First-principles data

The reaction OH* + nPrCOOH → C4H7O2* + H2O (nPrCOOH = butanoic acid) on a-Al2O3 with a surface OH coverage of 7.2 per nm² (surface cell area 1.11 nm²) was studied in HSE06-D3(BJ)//r²SCAN+rVV10 (remark: not checked against measurements; one patch of a glass that a learned potential made; other bonds change too; the slab has a lower form), where its net reaction energy with reactants and products at infinite separation equals -0.86 eV and its reaction energy for desorption of the gaseous product equals 0.21 eV. Within rev-vdW-DF2, the reaction Hdmpd* → dmpd* + H* on Ru(0001) (Hdmpd: 2,4-dimethyl-1,3-pentadiene, dmpd: 2,4-dimethylpentadienyl) (remark: not checked against measurements) is found to have a ΔE_rxn (species adsorbed separately) of -0.56 eV. The reaction PH* → P* + H* (decomposition of an adsorbed fragment; the group's H moves to a surface Si atom that is bonded to its site) bridging neighbouring atoms of two dimers in one row (Si and Si) on otherwise clean Si(001)-(2×1) surface (2.36 nm² supercell) was studied in RPBE//r²SCAN+rVV10 (remark: not checked against measurements; the surface rearranged as it relaxed), where its energy of reaction to the product, lowest-energy site found equals -0.98 eV. The reaction N (adatom) + As (top layer) → N (top layer) + As (adatom) (an adatom's exchange into the top layer) on clean Si(001)-(2×1) capped with a single atomic layer of As (2.36 nm² supercell) was studied in rev-vdW-DF2//r²SCAN+rVV10 (remark: not checked against measurements), where its net energy change on reaction, ΔE equals -1.10 eV. Within r²SCAN+rVV10//rev-vdW-DF2, chlorine transfer from adsorbed Al(N(CH3)2)Cl to the Al/Rh-terminated RhAl(110) surface leaving adsorbed Al(N(CH3)2) (remark: this method puts whole depositions too far uphill) is found to have a ΔE_rxn (species adsorbed separately) of 0.37 eV. Within rev-vdW-DF2, surface decomposition of AlH(CH3)Cl* to AlH(CH3)* + Cl* on the Al termination of Al3Ti(110) (remark: this method puts whole depositions too far uphill) is found to have a ΔE_rxn (species adsorbed separately) of 0.22 eV. Within ωB97M-V//r²SCAN+rVV10, the etch step *HfF4 + HCl(g) → *HfF4-Cl + H (on 1 O) (HCl splitting its H-Cl bond) on amorphous HfO2 with 6.7 F per nm² (at a site where one Hf atom starts bonded to O at 1.96, O at 2.03, O at 2.03, F at 2.16, F at 2.18, F at 2.25, F at 2.43 Å, 1.19 nm² cell) (remark: not checked against measurements; one patch of a glass that a learned potential made; one site of one small amorphous model; other bonds change too; the product isn't quite the equation's; the surface is metastable, as it has a lower form) is found to have an E(product) − E(separated reactants) of -1.17 eV. Within r²SCAN+rVV10//rev-vdW-DF2, Al(CH3)3Cl* dissociation to Al(CH3)3* + Cl* on the IrAl(110) surface exposing both Al and Ir (remark: this method puts whole depositions too far uphill; a bond is so stretched that an adsorbate may be little more than its pieces) is found to have a ΔE_rxn (species adsorbed separately) of -0.46 eV. the reaction Sc(MeCp)2* → Sc(cyclo[C(CH2)CHCHCHCH])(MeCp)* + H* on Al/Sc-terminated Al3Sc(111) was studied in optB88-vdW//rev-vdW-DF2 (remark: this method puts whole depositions too far uphill), where its ΔE_rxn (species adsorbed separately) equals 0.05 eV. SiOH* dissociation to OH* + Si* at the (111) surface of molybdenum was studied in RPBE//rev-vdW-DF2 (remark: not checked against measurements), where its ΔE_rxn (species adsorbed separately) equals -0.46 eV. Within RPBE//rev-vdW-DF2, the reaction IrO(EtCp)* → IrO* + (EtCp)* on Ir(111) (remark: this method puts whole depositions too far uphill) is found to have a ΔE_rxn (species adsorbed separately) of -0.55 eV. Within RPBE//rev-vdW-DF2, the reaction CO2* → CO* + O* on Co/Si-terminated CoSi2(110) (remark: not checked against measurements) is found to have a ΔE_rxn (species adsorbed separately) of -1.85 eV. the reaction SiBr* → Br* + Si* on Si-terminated hexagonal MoSi2(10-11) was studied in RPBE//rev-vdW-DF2 (remark: not checked against measurements; the surface itself rearranges), where its ΔE_rxn (species adsorbed separately) equals -0.06 eV. Within rev-vdW-DF2, CH3NH* dissociation to CH3N* + H* on the TiN(100) surface exposing both N and Ti (remark: not checked against measurements) is found to have a ΔE_rxn (species adsorbed separately) of 1.03 eV. The reaction O-H* + AlMe2(OiPr) → O-AlMe2* + iPrOH (AlMe2(OiPr) = isopropoxodimethylaluminium) at a full inhibitor layer of (dimethylamino)trimethylsilane (bound by SiMe3(NMe2) + H* → SiC3H9* + C2H7N; 2.8 per nm²), less one molecule per cell, on a-SiO2 with a surface OH coverage of 4.1 per nm² (surface cell area 1.45 nm²) was studied in optB88-vdW//r²SCAN+rVV10 (remark: not checked against measurements; one patch of a glass that a learned potential made; the slab has a lower form), where its reaction energy from the separated reactants to the adsorbed products equals -1.55 eV and its net reaction energy with reactants and products at infinite separation equals -0.83 eV. The reaction PHC(CH3)3* → PC(CH3)3* + H* (decomposition of an adsorbed fragment; the group's H moves to a surface Ge atom that is three or more bonds from its site, and its P atom bonds to a surface Ge atom that is two bonds from its site) at the two atoms of one dimer (Ge-PHC(CH3)3 and Ge-H) on otherwise clean Si(001)-2×1, with its top layer of Ge (2.36 nm² cell) was studied in RPBE//r²SCAN+rVV10 (remark: not checked against measurements), where its net energy change on reaction, ΔE equals 0.33 eV. Within r²SCAN+rVV10//rev-vdW-DF2, the surface reaction Ir(PF3)4(a) → Ir(PF3)3(a) + PF3(a) over Si-terminated IrSi(011) (axes b < a < c) (remark: this method puts whole depositions too far uphill) is found to have a ΔE_rxn (species adsorbed separately) of -2.02 eV. The reaction O-H* + Mo(NtBu)2(NMe2)2 → O-Mo(NtBu)(NHtBu)(NMe2)2* (Mo(NtBu)2(NMe2)2 = bis(tert-butylimido)bis(dimethylamido)molybdenum) on a-Ta2O5 with a surface OH coverage of 4.7 per nm² (surface cell area 1.27 nm²) was studied in r²SCAN+rVV10 (remark: not checked against measurements; one patch of a glass that a learned potential made; the slab has a lower form), where its reaction energy from the separated reactants to the adsorbed products equals -1.98 eV. the surface reaction RhCl(PF3)2(ads) + Al(CH3)2(ads) → Al(CH3)2Cl(ads) + Rh(PF3)2(ads) on Rh(211) was studied in rev-vdW-DF2 (remark: this method puts whole depositions too far uphill; a bond is so stretched that an adsorbate may be little more than its pieces), where its ΔE_rxn (species adsorbed separately) equals -0.02 eV. the dissociation of Mo(HBr)(NH2)Br2* into Mo(NH2)Br2* and HBr* on Mo/N-terminated β-Mo2N(001) was studied in rev-vdW-DF2 (remark: this method puts whole depositions too far uphill), where its ΔE_rxn (species adsorbed separately) equals -0.06 eV. Within r²SCAN+rVV10//rev-vdW-DF2, RuSi(110) (CsCl type, Ru/Si-terminated): cyclo[C(CH2CH3)(SiCl3)CHCHCHCH]* → cyclo[C(CH2CH3)(SiCl2)CHCHCHCH]* + Cl* (remark: not checked against measurements) is found to have a ΔE_rxn (species adsorbed separately) of -1.12 eV. Within optB88-vdW//r²SCAN+rVV10, the reaction [C6H6N]* + MoCl5 → Cl* + [C6H6N]MoCl4 at a full inhibitor layer of aniline (bound by aniline + OH* → C6H6N* + H2O; 4.2 per nm²) on model native oxide of Cu: Cu2O(100), bridging OH coverage 5.6 per nm² (surface cell area 1.43 nm²) (remark: not checked against measurements; a surface atom is drawn up, over an unknown barrier; other bonds change too) is found to have a net reaction energy with reactants and products at infinite separation of 0.54 eV. Within optB88-vdW//rev-vdW-DF2, hydrogen transfer from adsorbed SiH2N(C(CH3)(NCH3))(CH3) to the Co/Si-terminated CoSi(100) surface leaving adsorbed SiHN(C(CH3)(NCH3))(CH3) (remark: not checked against measurements) is found to have a ΔE_rxn (species adsorbed separately) of 0.48 eV. the reaction dmap* + N2H4* → Hdmap* + NH2NH* on Ni(111) (Hdmap: 1-dimethylamino-2-propanol, dmap: 1-dimethylamino-2-propoxide) was studied in RPBE//rev-vdW-DF2 (remark: not checked against measurements), where its ΔE_rxn (species adsorbed separately) equals 0.07 eV. Within rev-vdW-DF2 on r²SCAN+rVV10 geometries, the reaction Si-CH3 + H2 → Si-H + CH4 of one molecule with one Si-CH3 bond in carbon-doped oxide (SiCOH) with one CH3 for every three Si (amorphous Si30C10O55H30 model) (for one 1.83 Å Si–C bond selected for low product energy, attacked Si coordinated by 3 O and 1 C, leaving C by 3 H and 1 Si, at 110°, 111° and 112° to the breaking bond) (remark: the same calculation in r2SCAN+rVV10 missed its lab check on reaction energies; the glass is a bond-switching model) is found to have a reaction energy ΔE (from the isolated molecule and bare glass, byproduct released as gas, negative if favorable) of -0.16 eV. The reaction HfCl4 → HfCl3* + Cl* at a full inhibitor layer of thiophene (bound by thiophene → C4H4S*; 2.7 per nm²) on clean W(110) surface (surface cell area 1.48 nm²) was studied in r²SCAN+rVV10 (remark: not checked against measurements), where its reaction energy from the separated reactants to the adsorbed products equals -0.66 eV. Within rev-vdW-DF2, the reaction Pt(cyclo[CH2CH2CHCHCH2CHCHCH])* → Pt* + cyclo[CH2CH2CHCHCH2CHCHCH]* on Si-terminated PtSi(011) (axes b < a < c) (remark: this method puts whole depositions too far uphill; the surface itself rearranges) is found to have a ΔE_rxn (species adsorbed separately) of 0.73 eV. Within optB88-vdW//rev-vdW-DF2, the reaction cyclo[CCHCHCHCH]* → CHCHCHCHC* on Si-terminated TiSi(210) (axes b < c < a) (remark: not checked against measurements) is found to have a ΔE_rxn (species adsorbed separately) of 0.35 eV. Within rev-vdW-DF2, the reaction CH2CCHCCH2* → CH2CCHCCH* + H* on Al-terminated θ-CuAl2(001) (remark: not checked against measurements) is found to have a ΔE_rxn (species adsorbed separately) of 0.70 eV. CH3NH2* dissociation to CH3* + NH2* on TaSi2(10-12)-Si was studied in RPBE//rev-vdW-DF2 (remark: not checked against measurements), where its ΔE_rxn (species adsorbed separately) equals -1.01 eV. the reaction CuO(hfac)* → CuO* + hfac* on Cu(111) (hfac: hexafluoroacetylacetonate) was studied in rev-vdW-DF2 (remark: this method puts whole depositions too far uphill), where its ΔE_rxn (species adsorbed separately) equals 0.88 eV. HfI3* dissociation to HfI2* + I* over Si-terminated HfSi(210) (lattice constants b < c < a) was studied in RPBE//rev-vdW-DF2 (remark: this method puts whole depositions too far uphill), where its ΔE_rxn (species adsorbed separately) equals 0.38 eV.